Task: estimate the r2SCAN meta-GGA result for Ni9Mg2La in R-3m.
Answer: shear elastic modulus 65 GPa and Young's modulus 169 GPa

Task: estimate the DFT-LDA result for Ru5Ta in P-62m.
Answer: shear elastic modulus 170 GPa and Young's modulus 436 GPa

Task: estimate the r2SCAN meta-GGA result for SnGaCa2N in P2_1/m.
Answer: shear elastic modulus 34 GPa and Young's modulus 84 GPa

Task: estimate the r2SCAN+rVV10 result for WLa2SrO7 in P2_1/c.
Answer: shear elastic modulus 34 GPa and Young's modulus 93 GPa

Task: estimate the r2SCAN meta-GGA result for CuPdHf4 in Cmmm.
Answer: shear elastic modulus 57 GPa and Young's modulus 150 GPa

Task: estimate the r2SCAN meta-GGA result for HfGeO4 (hafnium germanate) in I4_1/amd.
Answer: shear elastic modulus 96 GPa and Young's modulus 251 GPa

Q: What does r2SCAN+U give for triplite-type Co2(PO4)F in C2/c?
A: The shear elastic modulus is 52 GPa and the Young's modulus is 138 GPa.

Task: estimate the r2SCAN+rVV10 result for Cu3In2GaSe6 in C2.
Answer: shear elastic modulus 25 GPa and Young's modulus 68 GPa

Task: estimate the r2SCAN+rVV10 result for Rb2Ge2S5 in C2/c.
Answer: shear elastic modulus 8 GPa and Young's modulus 20 GPa

Q: What does r2SCAN meta-GGA give for MgIr2 in P63/mmc?
A: The shear elastic modulus is 65 GPa and the Young's modulus is 177 GPa.

Q: What does r2SCAN+rVV10 give for ZrDy3N4 in Cmmm?
A: The shear elastic modulus is 151 GPa and the Young's modulus is 363 GPa.

Task: estimate the r2SCAN+U result for V4MnNiO12 in P-1.
Answer: shear elastic modulus 44 GPa and Young's modulus 109 GPa

Q: What does r2SCAN meta-GGA give for GaMnV6 in P4/mmm?
A: The shear elastic modulus is 56 GPa and the Young's modulus is 149 GPa.

Task: estimate the r2SCAN meta-GGA result for Ti5YN4 in C2/m.
Answer: shear elastic modulus 121 GPa and Young's modulus 301 GPa

Q: What does r2SCAN meta-GGA give for SrPd4P3 in P4/mmm?
A: The shear elastic modulus is 47 GPa and the Young's modulus is 125 GPa.

Task: estimate the r2SCAN meta-GGA result for MoBa2N3 in Cmce.
Answer: shear elastic modulus 33 GPa and Young's modulus 86 GPa

Q: What does r2SCAN meta-GGA give for Ga2Cu3Pd3 in Pmmm?
A: The shear elastic modulus is 59 GPa and the Young's modulus is 158 GPa.

Q: What does r2SCAN meta-GGA give for CoFe6Si in P4/mmm?
A: The shear elastic modulus is 86 GPa and the Young's modulus is 224 GPa.

Task: estimate the r2SCAN meta-GGA result for V3Mo3Ge2 in R32.
Answer: shear elastic modulus 126 GPa and Young's modulus 320 GPa

Task: estimate the DFT-LDA result for L12 Ga3Sc.
Answer: shear elastic modulus 47 GPa and Young's modulus 121 GPa

Task: estimate the r2SCAN meta-GGA result for chalcopyrite SnBeAs2.
Answer: shear elastic modulus 47 GPa and Young's modulus 114 GPa

Task: estimate the r2SCAN+U+rVV10 result for Fe2MgCu3O8 in R-3m.
Answer: shear elastic modulus 61 GPa and Young's modulus 165 GPa

Q: What does r2SCAN meta-GGA give for hexagonal lithium cadmium borate?
A: The shear elastic modulus is 30 GPa and the Young's modulus is 81 GPa.

Task: estimate the r2SCAN meta-GGA result for benitoite-type BaSi4O9.
Answer: shear elastic modulus 82 GPa and Young's modulus 207 GPa

Task: estimate the r2SCAN meta-GGA result for Al2ZrSi in I4/mmm.
Answer: shear elastic modulus 78 GPa and Young's modulus 192 GPa

Q: What does r2SCAN+rVV10 give for Cu5Sn2Te7 in C2?
A: The shear elastic modulus is 21 GPa and the Young's modulus is 56 GPa.

Task: estimate the r2SCAN+rVV10 result for nevskite (bismuth monoselenide).
Answer: shear elastic modulus 19 GPa and Young's modulus 47 GPa

Q: What does r2SCAN meta-GGA give for Sc7AuB24O48 in C2?
A: The shear elastic modulus is 30 GPa and the Young's modulus is 79 GPa.

Q: What does r2SCAN meta-GGA give for Ga3ZnTh2 in Fmmm?
A: The shear elastic modulus is 71 GPa and the Young's modulus is 172 GPa.

Q: What does r2SCAN+U give for Ac3CoO6 in Cmc21?
A: The shear elastic modulus is 39 GPa and the Young's modulus is 103 GPa.

Task: estimate the r2SCAN meta-GGA result for Sc2Mg2C in P-3m1.
Answer: shear elastic modulus 37 GPa and Young's modulus 91 GPa

Task: estimate the r2SCAN meta-GGA result for Al2Rh in Fd-3m.
Answer: shear elastic modulus 67 GPa and Young's modulus 173 GPa